Crystal	System	Method	Remark	Result
RuCpEt(CO)2 adsorbed on amorphous Al2O3 with 7.2 OH per nm²	adsorbed without dissociation, 0.90/nm²	RPBE-D3//r2SCAN+rVV10	not checked against measurements; one small patch, and a learned potential made the glass; the surface is metastable, as it has a lower form	E_ads (negative for stable adsorption) -0.92 eV
α-cristobalite SiO2(101) with 4.9 single silanols per nm²	band of the O-H stretch of weakly hydrogen-bonded OH bonded to Ga and Si (one mode per cell) at the reacting site after the step O-H* + GaMe3 → O-GaMe2* + CH4, 1.6 nm² cell	r2SCAN+rVV10	the product may have lower forms	mean length of the bonds involved in the stretch 0.975 Å; longitudinal Cartesian force constant between the bonded atoms 44.4 eV/Å²; H···O hydrogen-bond length 2.21 Å